Relaxed structures from a DFT study of these cases:
- an N dangling bond (backed by two Si and one Al) with added F near the interface of Si3N4 on the polar faces of Al0.25Ga0.75N
- an N dangling bond (backed by two Si and one Al) near the interface of Si3N4 on the polar faces of Al0.25Ga0.75N

They can include metastable forms and reference structures, such as a clean host or a free molecule. Learned potentials proposed many of the starting structures, and made any amorphous part.

A periodic cell (Al20FGa55H20N146Si50, net moment 2 μB), relaxed in r2SCAN:
292
Lattice="11.4786 0 0 -0.4415 11.4701 0 -0.3003 -0.2072 23.7841" pbc="T T T"
H 7.292 10.321 0.018
N 10.202 1.195 0.477
N 0.044 6.626 0.541
N 9.176 4.403 0.683
N 6.995 1.98 0.78
N 3.833 2.712 0.835
N 0.752 3.519 0.841
N 6.092 5.024 0.764
N 2.132 8.895 0.834
N 10.57 9.677 0.814
N 4.308 11.079 0.781
N 1.642 0.415 0.941
N 3.107 5.804 0.933
N 8.31 7.367 0.917
N 5.25 8.04 0.902
N 7.477 10.422 1.004
Ga 8.747 2.496 1.244
Ga 10.146 7.855 1.331
Al 9.26 10.965 1.311
Ga 6.543 0.277 1.421
Ga 3.364 0.893 1.44
Al 0.412 1.676 1.355
Ga 5.691 3.187 1.395
Ga 10.955 4.87 1.401
Ga 7.838 5.57 1.444
Al 4.767 6.268 1.444
Ga 1.798 7.046 1.37
Al 0.848 10.186 1.407
Ga 2.583 4.099 1.455
Ga 6.993 8.63 1.534
Ga 3.908 9.327 1.492
N 8.804 2.519 3.248
N 9.244 10.939 3.226
N 0.372 1.758 3.27
N 10.977 4.849 3.312
N 10.115 7.843 3.289
N 0.874 10.077 3.317
N 6.542 0.21 3.367
N 3.502 0.958 3.382
N 5.671 3.327 3.351
N 2.587 4.062 3.402
N 7.834 5.55 3.366
N 4.833 6.331 3.365
N 1.748 7.113 3.366
N 6.96 8.614 3.441
N 3.909 9.322 3.415
Ga 1.696 0.445 3.919
Ga 10.111 1.244 3.936
Ga 7.011 2.022 3.921
Ga 9.214 4.292 3.949
Al 3.054 5.833 3.929
Ga 10.562 9.65 3.927
Ga 3.913 2.759 3.984
Ga 0.818 3.522 3.967
Al 6.096 5.062 3.973
Ga -0.019 6.613 3.992
Ga 8.344 7.346 3.974
Al 5.229 8.08 4.006
Al 2.149 8.857 3.99
Ga 7.472 10.433 3.957
Ga 4.357 11.147 4.027
N 1.711 0.463 5.89
N 10.118 1.234 5.887
N 7.01 1.977 5.887
N 3.911 2.76 5.926
N 0.796 3.552 5.922
N 9.273 4.312 5.898
N 6.119 5.055 5.859
N 3.016 5.852 5.856
N -0.011 6.567 5.943
N 8.351 7.368 5.91
N 5.21 8.136 5.881
N 2.18 8.856 5.888
N 10.557 9.654 5.876
N 7.449 10.456 5.904
N 4.392 11.138 5.978
Al 6.584 0.226 6.497
Ga 8.786 2.51 6.502
Ga 5.684 3.27 6.528
Ga 2.591 4.059 6.532
Al 11.004 4.812 6.523
Ga 7.89 5.567 6.495
Ga 4.791 6.337 6.529
Al 1.74 7.105 6.501
Ga 10.129 7.879 6.534
Ga 6.989 8.65 6.504
Al 3.909 9.368 6.51
Ga 9.236 10.92 6.533
Ga 3.471 0.973 6.555
Ga 0.406 1.745 6.555
Ga 0.853 10.146 6.55
N 6.606 0.242 8.383
N 8.794 2.52 8.442
N 11.02 4.803 8.419
N 7.845 5.566 8.431
N 1.75 7.11 8.391
N 6.955 8.639 8.449
N 3.936 9.338 8.387
N 3.448 1.009 8.52
N 0.445 1.711 8.525
N 5.647 3.3 8.488
N 2.641 4.014 8.499
N 4.847 6.344 8.49
N 10.122 7.917 8.476
N 0.87 10.194 8.518
N 9.249 10.921 8.483
Ga 9.225 4.33 9.02
Al 6.121 5.053 9.049
Ga -0.014 6.617 9.035
Ga 8.326 7.375 9.018
Ga 4.383 11.139 8.977
Ga 10.116 1.243 9.098
Ga 7.013 2.025 9.059
Al 3.925 2.758 9.114
Ga 0.866 3.527 9.135
Ga 3.043 5.83 9.101
Al 5.223 8.13 9.067
Ga 2.188 8.874 9.146
Ga 7.466 10.416 9.062
Al 1.737 0.452 9.158
Ga 10.589 9.696 9.193
N 9.218 4.333 10.943
N 6.135 5.027 10.938
N 8.343 7.399 10.929
N 4.428 11.083 10.866
N 10.103 1.301 11.046
N 7.085 2.032 11.027
N 3.935 2.734 11.048
N 0.002 6.652 10.957
N 5.187 8.161 10.955
N 7.486 10.418 11.028
N 1.712 0.447 11.091
N 0.846 3.505 11.141
N 2.995 5.84 11.053
N 2.191 8.818 11.098
N 10.579 9.751 11.21
Ga 6.559 0.219 11.492
Al 8.825 2.596 11.548
Ga 10.988 4.88 11.526
Ga 3.553 0.857 11.565
Al 0.389 1.709 11.645
Ga 5.711 3.258 11.647
Ga 7.87 5.633 11.565
Ga 4.801 6.336 11.55
Ga 10.105 7.904 11.607
Ga 6.969 8.619 11.566
Al 1.698 7.076 11.699
Ga 9.174 11.02 11.739
Ga 2.635 4.06 11.787
Al 3.882 9.398 11.808
Ga 0.958 10.089 11.919
F 3.165 10.81 12.867
H 0.245 1.514 13.224
N 6.23 0.146 13.372
N 8.946 2.931 13.362
H 4.068 1.433 13.484
N 10.754 5.181 13.451
N 8.036 5.76 13.497
N 5.114 6.074 13.455
N 9.959 7.79 13.498
N 6.942 8.295 13.463
N 3.944 8.42 13.541
N 1.373 7.029 13.566
N 5.644 3.205 13.739
N 2.995 4.302 13.679
N 9.041 -0.041 13.807
H -0.052 4.517 13.865
Si 9.123 4.552 13.926
N 1.334 9.598 13.895
H 6.608 3.432 13.991
Si 8.358 7.413 14.011
Si -0.242 6.814 14.121
Si 5.423 7.661 14.061
Si 4.61 4.629 14.235
Si 5.342 1.348 14.334
H 0.45 2.638 14.291
Si 2.371 8.241 14.334
H 9.347 10.944 14.361
Si 8.873 1.687 14.509
Si 6.974 11.141 14.507
N 0.552 3.377 15.002
N 7.239 1.348 15.067
Si 2.17 3.907 15.132
Si 0.834 10.52 15.151
N 1.507 0.741 15.362
N 9.178 4.299 15.595
N 10.616 10.631 15.584
N 3.351 2.713 15.7
N 8.439 7.842 15.722
N 4.626 0.429 15.765
N 10.084 1.823 15.751
N 5.659 7.637 15.773
N 6.552 10.153 15.788
N -0.409 6.774 15.877
Si 10.602 3.448 16.02
N 4.704 4.815 15.964
Si -0.117 0.788 16.145
Si 2.993 1.14 16.137
N 2.763 7.998 16.061
H 9.017 5.094 16.2
N 1.941 5.239 16.266
Si 7.006 8.561 16.309
Si 4.517 3.32 16.842
Si 9.784 7.572 16.759
Si 4.341 7.914 16.768
N 1.242 10.003 16.802
Si 5.221 10.841 16.769
H 6.381 2.024 16.913
Si 0.484 5.743 17.012
Si 3.437 5.381 17.073
Si -0.405 10.194 17.198
N 4.211 9.559 17.4
N 11.054 4.193 17.466
Si 2.473 9.132 17.471
N 5.674 2.338 17.577
H 6.794 6.035 17.7
N 2.564 1.339 17.784
N 10.264 8.9 17.819
N -0.167 0.323 17.883
N 6.834 0.105 18.02
N 9.381 6.419 17.951
N 4.058 6.678 17.975
N 7.064 8.754 18.017
N 3.477 3.978 18.056
H 2.014 0.598 18.194
N 0.591 6.733 18.451
H 8.688 2.137 18.594
Si 7.91 5.979 18.657
Si 7.352 10.348 18.739
Si 2.65 2.712 18.797
Si 10.043 3.874 18.907
Si 5.899 1.255 19.011
N 9.619 2.198 18.995
N 8.337 4.414 19.199
Si 10.552 6.498 19.233
N 2.094 8.825 19.215
Si 10.339 0.679 19.295
N 8.957 10.663 19.375
Si 10.086 9.28 19.521
Si 6.486 8.113 19.584
Si 4.263 6.263 19.692
N 4.965 -0.079 19.815
N 1.278 3.009 19.826
Si 1.591 7.248 19.808
N 10.914 4.961 19.935
N 3.794 2.285 19.981
N 5.414 4.887 20.024
N 2.55 5.838 20.137
N 7.484 6.849 20.111
N 4.881 7.911 20.144
N 6.385 2.461 20.226
N 9.888 7.752 20.188
N 6.624 9.745 20.179
Si 7.097 4.029 20.299
N 2.127 0.302 20.37
Si 1.702 10.045 20.45
Si 1.109 4.636 20.473
N -0.047 9.876 20.468
Si 4.88 3.354 20.612
Si 3.76 0.725 20.657
Si 4.767 9.723 20.668
Si 1.114 1.581 20.916
N 10.974 0.921 21.01
H -0.402 10.696 20.976
Si 8.681 7.358 21.334
N 0.696 7.356 21.426
H 0.156 8.22 21.384
N 3.126 9.869 21.544
Si 7.249 10.086 21.776
N 8.358 0.274 22.025
N 7.341 4.305 22.037
N 0.763 4.817 22.186
N 9.537 6.017 22.225
N 8.194 8.737 22.18
N 4.063 0.934 22.334
N 4.5 3.636 22.269
N 5.521 10.139 22.268
H 7.556 0.817 22.37
Si 9.799 1.247 22.385
N 1.659 2.286 22.398
N 10.101 3.026 22.384
H 5.466 6.131 22.389
Si -0.17 6.231 22.508
Si 8.952 4.393 22.693
Si 5.759 4.742 22.795
Si 4.043 10.822 22.818
Si 3.415 2.405 22.901
Si 0.363 3.34 22.902
H 1.909 8.667 23.597
H 10.22 9.446 23.574
H 7.954 7.318 23.69
H 4.977 7.893 23.666

A periodic cell (Al20FGa55H20N146Si50), relaxed in r2SCAN:
292
Lattice="11.4786 0 0 -0.4415 11.4701 0 -0.3003 -0.2072 23.7841" pbc="T T T"
H 7.261 10.317 0.017
N 10.196 1.2 0.472
N 0.042 6.63 0.539
N 9.174 4.408 0.681
N 6.988 1.98 0.781
N 3.83 2.714 0.835
N 0.749 3.521 0.837
N 6.088 5.027 0.769
N 2.124 8.897 0.836
N 10.561 9.679 0.815
N 4.303 11.079 0.776
N 1.634 0.415 0.94
N 3.1 5.804 0.943
N 8.301 7.37 0.915
N 5.241 8.041 0.906
N 7.465 10.421 1.001
Ga 8.74 2.496 1.238
Ga 10.138 7.856 1.327
Al 9.247 10.966 1.306
Ga 6.534 0.277 1.422
Ga 3.357 0.892 1.434
Al 0.403 1.677 1.35
Ga 5.687 3.188 1.396
Ga 10.951 4.871 1.398
Ga 7.834 5.571 1.444
Al 4.761 6.268 1.448
Ga 1.79 7.047 1.372
Al 0.837 10.186 1.407
Ga 2.577 4.096 1.455
Ga 6.984 8.631 1.538
Ga 3.899 9.33 1.491
N 8.787 2.511 3.248
N 9.224 10.933 3.225
N 0.356 1.751 3.267
N 10.963 4.842 3.309
N 10.099 7.838 3.287
N 0.858 10.072 3.319
N 6.524 0.203 3.369
N 3.487 0.95 3.381
N 5.659 3.317 3.355
N 2.573 4.053 3.402
N 7.822 5.544 3.366
N 4.821 6.326 3.37
N 1.733 7.108 3.369
N 6.944 8.61 3.447
N 3.893 9.317 3.417
Ga 1.681 0.441 3.916
Ga 10.095 1.237 3.936
Ga 6.995 2.01 3.928
Ga 9.199 4.282 3.947
Al 3.039 5.825 3.922
Ga 10.543 9.645 3.924
Ga 3.899 2.749 3.985
Ga 0.802 3.513 3.963
Al 6.084 5.053 3.971
Ga -0.036 6.605 3.988
Ga 8.329 7.339 3.973
Al 5.213 8.075 4.011
Al 2.134 8.852 3.993
Ga 7.452 10.431 3.965
Ga 4.34 11.139 4.031
N 2.994 5.837 5.848
N 1.69 0.453 5.89
N 10.094 1.22 5.888
N 6.984 1.951 5.899
N 3.89 2.742 5.927
N 0.771 3.537 5.917
N 9.249 4.294 5.896
N 6.102 5.037 5.855
N -0.035 6.552 5.939
N 8.331 7.354 5.909
N 5.187 8.124 5.892
N 2.16 8.845 5.895
N 10.531 9.645 5.876
N 7.418 10.45 5.918
N 4.365 11.122 5.983
Al 6.543 0.206 6.53
Ga 8.759 2.492 6.506
Ga 5.664 3.253 6.529
Ga 2.565 4.043 6.521
Al 10.979 4.794 6.519
Ga 7.87 5.551 6.493
Ga 4.77 6.314 6.515
Al 1.717 7.088 6.489
Ga 10.108 7.867 6.529
Ga 6.973 8.638 6.503
Al 3.888 9.36 6.524
Ga 0.826 10.138 6.546
Ga 9.207 10.91 6.539
Ga 3.449 0.956 6.563
Ga 0.381 1.73 6.556
N 6.531 0.207 8.434
N 8.757 2.494 8.446
N 10.988 4.78 8.415
N 7.822 5.544 8.428
N 1.72 7.085 8.378
N 6.939 8.618 8.448
N 3.915 9.321 8.416
N 3.417 0.989 8.527
N 0.414 1.69 8.526
N 5.623 3.277 8.485
N 2.607 3.995 8.483
N 4.823 6.308 8.476
N 10.1 7.901 8.471
N 0.839 10.18 8.518
N 9.207 10.907 8.49
Ga 9.194 4.302 9.025
Al 6.102 5.023 9.046
Ga -0.046 6.592 9.022
Ga 8.308 7.35 9.012
Al 5.216 8.082 9.028
Ga 10.084 1.227 9.109
Ga 6.978 1.996 9.079
Al 3.894 2.745 9.105
Ga 0.838 3.506 9.132
Ga 3.015 5.803 9.086
Ga 2.144 8.846 9.108
Ga 7.425 10.401 9.085
Ga 4.305 11.126 9.072
Al 1.711 0.44 9.169
Ga 10.551 9.684 9.188
N 9.187 4.303 10.949
N 6.124 4.991 10.94
N -0.028 6.628 10.945
N 8.332 7.37 10.921
N 5.201 8.079 10.918
N 7.039 1.986 11.039
N 3.9 2.748 11.006
N 2.96 5.828 11.034
N 7.427 10.404 11.048
N 4.262 11.037 11.019
N 1.673 0.432 11.088
N 10.064 1.286 11.053
N 0.816 3.483 11.132
N 2.166 8.788 11.079
N 10.545 9.74 11.206
Ga 10.959 4.851 11.522
Ga 4.779 6.259 11.545
Ga 6.469 0.177 11.577
Al 8.781 2.568 11.577
Ga 5.667 3.217 11.625
Ga 7.855 5.609 11.582
Ga 10.088 7.887 11.597
Ga 6.976 8.591 11.56
Al 3.911 9.26 11.587
Ga 3.458 0.95 11.73
Al 0.349 1.692 11.653
Al 1.658 7.048 11.671
Ga 2.604 4.043 11.784
Ga 9.127 11.019 11.766
Ga 0.925 10.096 11.87
H 0.229 1.504 13.233
H 3.614 1.082 13.291
N 6.212 0.175 13.407
N 8.941 2.935 13.385
N 10.773 5.181 13.448
N 5.009 6.095 13.444
N 6.971 8.268 13.447
N 8.059 5.757 13.504
N 1.367 7.085 13.546
N 9.979 7.801 13.489
N 4.006 8.568 13.545
N 5.601 3.162 13.746
N 2.959 4.274 13.656
N 9.056 0.004 13.815
N 1.515 9.757 13.816
H 6.572 3.45 13.927
H -0.03 4.519 13.865
Si 9.137 4.552 13.936
Si 8.387 7.405 14.007
Si -0.241 6.812 14.113
Si 5.512 7.577 14.057
Si 4.556 4.647 14.22
H 0.457 2.654 14.297
Si 2.311 8.275 14.341
F 4.177 9.848 14.27
H 9.356 10.985 14.372
Si 5.705 1.411 14.499
Si 6.996 11.218 14.502
Si 8.877 1.729 14.584
N 0.563 3.397 15.001
Si 2.18 3.909 15.122
Si 0.906 10.59 15.107
N 7.326 1.411 15.236
N 1.562 0.792 15.368
N 10.683 10.659 15.534
N 9.209 4.311 15.605
N 3.381 2.76 15.715
N 8.461 7.853 15.713
N 4.715 0.531 15.787
N 10.136 1.841 15.775
N 5.69 7.667 15.756
N 6.619 10.195 15.791
N 4.714 4.854 15.949
N -0.389 6.787 15.867
Si 10.633 3.464 16.032
N 2.794 8.023 16.018
Si -0.063 0.812 16.14
Si 3.057 1.191 16.132
H 9.035 5.1 16.213
N 1.952 5.26 16.249
Si 7.041 8.604 16.294
Si 4.367 7.938 16.745
Si 9.802 7.583 16.75
N 1.284 10.012 16.75
Si 5.284 10.88 16.771
Si 4.549 3.363 16.852
H 6.455 2.107 16.957
Si 0.502 5.757 17.008
Si 3.443 5.407 17.057
Si -0.365 10.199 17.152
N 4.243 9.589 17.369
N 11.081 4.216 17.473
Si 2.511 9.167 17.457
N 5.718 2.404 17.606
H 6.812 6.044 17.695
N 2.611 1.36 17.782
N 10.296 8.918 17.791
N -0.127 0.316 17.866
N 9.398 6.434 17.945
N 6.855 0.129 18.041
N 4.06 6.712 17.956
N 7.083 8.775 18.008
N 3.495 4.019 18.062
H 2.063 0.616 18.187
N 0.607 6.753 18.444
H 8.764 2.137 18.476
Si 7.928 5.992 18.653
Si 7.374 10.368 18.738
Si 2.676 2.738 18.791
Si 10.065 3.889 18.91
Si 5.921 1.287 19.018
N 9.649 2.207 18.974
N 8.358 4.429 19.203
Si 10.569 6.514 19.227
N 2.112 8.852 19.194
Si 10.369 0.687 19.274
N 8.983 10.675 19.359
Si 10.112 9.299 19.496
Si 6.503 8.131 19.573
Si 4.277 6.284 19.678
N 4.981 -0.058 19.815
N 1.3 3.03 19.822
Si 1.607 7.272 19.797
N 10.932 4.981 19.935
N 3.814 2.309 19.982
N 5.427 4.908 20.025
N 2.566 5.865 20.132
N 7.5 6.867 20.103
N 4.896 7.93 20.129
N 6.402 2.479 20.249
N 9.902 7.774 20.173
N 6.644 9.758 20.176
Si 7.112 4.047 20.301
N 2.144 0.323 20.363
Si 1.72 10.068 20.437
Si 1.129 4.657 20.47
N -0.025 9.891 20.453
Si 4.895 3.376 20.618
Si 3.776 0.747 20.653
Si 4.784 9.742 20.66
Si 1.129 1.6 20.907
N 10.989 0.94 20.997
H -0.387 10.705 20.967
Si 8.697 7.377 21.324
N 0.707 7.372 21.419
H 0.165 8.236 21.378
N 3.139 9.88 21.533
Si 7.263 10.097 21.775
N 8.368 0.287 22.012
N 7.348 4.329 22.04
N 0.777 4.831 22.185
N 9.548 6.032 22.217
N 8.21 8.751 22.179
H 7.562 0.834 22.338
N 4.072 0.946 22.333
N 4.505 3.654 22.273
N 5.533 10.152 22.265
Si 9.807 1.26 22.371
N 1.667 2.298 22.395
N 10.107 3.039 22.377
H 5.47 6.147 22.399
Si -0.161 6.244 22.502
Si 8.958 4.409 22.69
Si 5.763 4.756 22.799
Si 4.05 10.83 22.811
Si 3.422 2.416 22.899
Si 0.37 3.352 22.897
H 1.9 8.669 23.598
H 10.207 9.448 23.575
H 7.943 7.321 23.688
H 4.97 7.892 23.67

A periodic cell (Al20FGa55H20N146Si50), relaxed in HSE06:
292
Lattice="11.4786 0 0 -0.4415 11.4701 0 -0.3003 -0.2072 23.7841" pbc="T T T"
H 7.286 10.317 0.02
N 10.198 1.204 0.472
N 0.039 6.634 0.534
N 9.174 4.412 0.678
N 6.99 1.982 0.801
N 3.831 2.717 0.832
N 0.751 3.525 0.834
N 6.089 5.029 0.766
N 2.122 8.902 0.845
N 10.562 9.683 0.827
N 4.304 11.078 0.77
N 8.304 7.374 0.919
N 5.242 8.043 0.915
N 1.635 0.417 0.956
N 3.099 5.808 0.964
N 7.469 10.422 1.006
Ga 8.743 2.5 1.241
Ga 10.139 7.859 1.333
Al 9.25 10.971 1.316
Ga 6.537 0.276 1.422
Ga 3.362 0.895 1.434
Al 0.405 1.68 1.354
Ga 5.686 3.193 1.397
Ga 10.952 4.874 1.393
Ga 7.833 5.575 1.442
Ga 1.786 7.053 1.374
Al 0.837 10.191 1.423
Ga 2.578 4.096 1.457
Al 4.762 6.27 1.455
Ga 6.986 8.632 1.544
Ga 3.899 9.332 1.495
N 9.225 10.936 3.234
N 0.356 1.756 3.271
N 8.79 2.515 3.251
N 10.962 4.846 3.306
N 10.1 7.84 3.293
N 0.859 10.075 3.33
N 6.524 0.204 3.37
N 3.492 0.953 3.381
N 5.659 3.321 3.356
N 2.573 4.053 3.404
N 7.824 5.547 3.365
N 4.824 6.329 3.375
N 1.73 7.112 3.372
N 3.895 9.321 3.42
N 6.946 8.613 3.452
Ga 1.685 0.446 3.915
Ga 10.096 1.241 3.938
Ga 6.996 2.012 3.925
Ga 9.201 4.286 3.947
Al 3.039 5.828 3.918
Ga 10.544 9.646 3.929
Ga 3.901 2.753 3.987
Ga 0.801 3.52 3.963
Al 6.086 5.055 3.973
Ga -0.036 6.606 3.991
Ga 8.328 7.341 3.977
Al 5.213 8.078 4.015
Al 2.136 8.853 3.997
Ga 7.451 10.434 3.969
Ga 4.342 11.142 4.035
N 2.996 5.838 5.847
N 1.691 0.457 5.89
N 10.095 1.223 5.891
N 6.985 1.954 5.899
N 3.891 2.745 5.928
N 0.771 3.54 5.918
N 9.249 4.297 5.897
N 6.104 5.04 5.858
N -0.036 6.555 5.941
N 8.331 7.357 5.913
N 5.189 8.126 5.895
N 2.161 8.848 5.899
N 10.531 9.647 5.88
N 7.419 10.451 5.921
N 4.365 11.125 5.986
Al 6.544 0.209 6.531
Ga 8.76 2.494 6.507
Ga 5.664 3.255 6.528
Ga 2.566 4.046 6.52
Al 10.979 4.796 6.521
Ga 7.87 5.553 6.495
Ga 4.77 6.316 6.513
Al 1.718 7.088 6.488
Ga 10.109 7.869 6.532
Ga 6.972 8.641 6.505
Al 3.891 9.361 6.524
Ga 0.827 10.142 6.545
Ga 9.207 10.913 6.541
Ga 3.45 0.959 6.564
Ga 0.382 1.733 6.555
N 6.533 0.21 8.436
N 8.757 2.496 8.447
N 10.987 4.782 8.417
N 7.823 5.546 8.43
N 1.72 7.086 8.379
N 6.94 8.621 8.45
N 3.916 9.323 8.417
N 3.419 0.991 8.527
N 0.414 1.693 8.525
N 5.625 3.279 8.484
N 2.608 3.999 8.481
N 4.822 6.309 8.474
N 10.099 7.903 8.474
N 0.839 10.181 8.517
N 9.207 10.909 8.493
Ga 9.194 4.302 9.025
Al 6.102 5.025 9.046
Ga -0.046 6.594 9.021
Ga 8.307 7.351 9.014
Al 5.218 8.083 9.027
Ga 10.084 1.229 9.107
Ga 6.979 1.999 9.079
Al 3.894 2.749 9.104
Ga 0.84 3.507 9.129
Ga 3.016 5.805 9.086
Ga 2.144 8.847 9.104
Ga 7.424 10.404 9.086
Ga 4.308 11.128 9.069
Al 1.711 0.443 9.167
Ga 10.552 9.687 9.189
N 9.189 4.305 10.949
N 6.123 4.992 10.94
N -0.029 6.629 10.944
N 8.331 7.371 10.923
N 5.202 8.077 10.919
N 7.037 1.987 11.039
N 3.9 2.752 11.005
N 2.959 5.83 11.034
N 4.265 11.036 11.016
N 1.674 0.432 11.085
N 10.064 1.288 11.051
N 0.817 3.487 11.126
N 2.164 8.79 11.075
N 7.427 10.405 11.051
N 10.544 9.742 11.208
Ga 10.961 4.851 11.521
Ga 4.778 6.258 11.547
Ga 6.469 0.178 11.581
Al 0.351 1.697 11.645
Al 8.781 2.57 11.575
Ga 5.667 3.219 11.623
Ga 7.855 5.61 11.581
Ga 10.087 7.888 11.598
Ga 6.976 8.59 11.562
Al 3.91 9.257 11.576
Ga 3.46 0.951 11.72
Al 1.656 7.051 11.67
Ga 2.603 4.045 11.783
Ga 9.127 11.023 11.764
Ga 0.924 10.098 11.867
H 0.239 1.508 13.226
H 3.625 1.088 13.288
N 6.213 0.187 13.411
N 8.941 2.937 13.382
N 10.777 5.18 13.448
N 5.008 6.087 13.445
N 6.967 8.259 13.447
N 8.063 5.754 13.501
N 1.361 7.094 13.545
N 9.974 7.796 13.489
N 4.006 8.581 13.549
N 2.954 4.277 13.658
N 9.053 0.015 13.821
N 5.595 3.162 13.75
N 1.514 9.763 13.816
H 6.563 3.452 13.934
H -0.031 4.52 13.871
Si 9.143 4.553 13.93
Si 8.384 7.398 14.008
Si -0.246 6.812 14.111
Si 5.508 7.569 14.054
Si 4.549 4.643 14.223
F 4.186 9.828 14.247
H 0.464 2.655 14.31
Si 2.308 8.282 14.338
H 9.351 10.999 14.378
Si 5.702 1.419 14.502
Si 6.993 11.233 14.508
Si 8.877 1.738 14.586
N 0.567 3.399 15.008
Si 2.181 3.918 15.128
Si 0.908 10.594 15.11
N 7.324 1.418 15.238
N 1.565 0.795 15.374
N 10.687 10.668 15.534
N 9.211 4.309 15.597
N 3.38 2.769 15.715
N 8.456 7.853 15.712
N 4.714 0.542 15.787
N 10.141 1.846 15.772
N 5.686 7.67 15.753
N 6.616 10.202 15.791
N -0.397 6.787 15.864
Si 10.634 3.468 16.03
N 4.702 4.858 15.953
N 2.793 8.03 16.016
Si -0.058 0.817 16.14
Si 3.059 1.2 16.135
H 9.032 5.093 16.208
N 1.944 5.264 16.256
Si 7.036 8.609 16.287
Si 9.798 7.584 16.748
Si 4.367 7.945 16.743
N 1.282 10.015 16.749
Si 5.282 10.887 16.77
Si 4.541 3.368 16.856
H 6.437 2.098 16.955
Si 0.489 5.76 17.009
Si 3.435 5.413 17.059
Si -0.366 10.205 17.15
N 4.238 9.594 17.36
N 11.072 4.227 17.472
Si 2.51 9.168 17.451
N 5.705 2.402 17.603
H 6.81 6.058 17.701
N 2.606 1.372 17.78
N 10.292 8.921 17.784
N -0.128 0.32 17.864
N 9.4 6.436 17.945
N 6.841 0.136 18.04
N 4.054 6.72 17.955
N 7.077 8.783 18.004
N 3.495 4.028 18.068
H 2.056 0.63 18.183
N 0.601 6.76 18.44
H 8.76 2.149 18.502
Si 7.93 6.001 18.655
Si 7.366 10.375 18.731
Si 2.679 2.743 18.795
Si 10.064 3.901 18.909
Si 5.905 1.297 19.017
N 9.657 2.218 18.972
N 8.357 4.439 19.206
Si 10.568 6.523 19.229
N 2.113 8.854 19.187
Si 10.371 0.694 19.272
N 8.979 10.684 19.348
Si 10.107 9.307 19.485
Si 6.501 8.137 19.567
Si 4.274 6.291 19.673
N 4.981 -0.054 19.814
N 1.306 3.041 19.825
Si 1.602 7.276 19.788
N 10.935 4.989 19.934
N 3.82 2.304 19.979
N 5.424 4.917 20.034
N 2.562 5.873 20.127
N 7.497 6.873 20.101
N 4.895 7.939 20.122
N 6.399 2.493 20.241
N 9.895 7.785 20.17
N 6.643 9.764 20.171
Si 7.105 4.064 20.3
N 2.141 0.329 20.356
N -0.025 9.898 20.435
Si 1.72 10.073 20.423
Si 1.129 4.668 20.469
Si 4.896 3.378 20.617
Si 3.773 0.742 20.655
Si 4.785 9.752 20.652
Si 1.131 1.609 20.904
N 10.991 0.945 20.996
H -0.383 10.71 20.95
Si 8.691 7.383 21.32
H 0.147 8.229 21.35
N 0.694 7.37 21.401
N 3.141 9.898 21.519
Si 7.263 10.099 21.769
N 8.376 0.283 22.017
N 7.346 4.334 22.038
N 0.774 4.834 22.183
N 9.544 6.036 22.213
N 8.2 8.75 22.178
H 7.569 0.834 22.325
N 4.066 0.948 22.333
N 4.505 3.652 22.272
N 5.532 10.157 22.255
Si 9.812 1.26 22.375
N 1.667 2.303 22.394
N 10.107 3.04 22.382
H 5.46 6.147 22.399
Si -0.169 6.244 22.492
Si 8.957 4.412 22.69
Si 5.76 4.756 22.795
Si 4.052 10.834 22.804
Si 3.42 2.418 22.896
Si 0.367 3.354 22.895
H 1.89 8.683 23.61
H 10.213 9.458 23.589
H 7.95 7.33 23.694
H 4.972 7.886 23.68
